* BaSrPt (P3m1): r2SCAN+rVV10 interband ε2 at 0.5 eV 32, interband ε2 at 0.75 eV 28, interband ε2 at 1 eV 21, interband ε2 at 1.25 eV 16, interband ε2 at 1.5 eV 12, interband ε2 at 2 eV 6.4